| crystal | system | method | remark | areal strain based on area per atom [%] |
|---|---|---|---|---|
| Ni₅AsTe₂ | bismuth dopant on an arsenic site in a sheet, 1 in 4 | r2SCAN | doubtful: the reference from which the result counts may be unsound | 12.26 |